Simulation summary

compound, symmetry, theory, remark, BSE absorption cross-section at the first O K-edge peak [Mb]
(NO)(PF6), R3, the Bethe-Salpeter equation for an X-ray absorption spectrum (on r2SCAN's bands), -, 10.57
AlNOF4, "Pbcm, orthorhombic", the Bethe-Salpeter equation for an X-ray absorption spectrum (on r2SCAN's bands), -, 9.01
AgNO3, "R3c, rhombohedral", the Bethe-Salpeter equation for an X-ray absorption spectrum (on r2SCAN's bands), -, 2.34
Ca2(O2)F2, "C2/m, monoclinic", the Bethe-Salpeter equation for an X-ray absorption spectrum (on r2SCAN's bands), -, 5.50
Y(O2)F, "P-6m2, hexagonal", the Bethe-Salpeter equation for an X-ray absorption spectrum (on r2SCAN's bands), -, 6.27
(NOF2)(BF4), "C2, monoclinic", the Bethe-Salpeter equation for an X-ray absorption spectrum (on r2SCAN's bands), -, 5.02
CsCuO2F4, "C2/m, monoclinic", the Bethe-Salpeter equation for an X-ray absorption spectrum (on r2SCAN's bands), -, 6.89
CO2, Pa-3, the Bethe-Salpeter equation for an X-ray absorption spectrum (on r2SCAN's bands), -, 6.13
(OF2)(CF4), "Cmc21, orthorhombic", the Bethe-Salpeter equation for an X-ray absorption spectrum (on r2SCAN's bands), -, 10.62
MgAlNOF6, Ima2, the Bethe-Salpeter equation for an X-ray absorption spectrum (on r2SCAN's bands), -, 6.47
Cu3Ta7O19, P63/m, the Bethe-Salpeter equation for an X-ray absorption spectrum (on r2SCAN's bands), at one of O's 5 sites, 1.60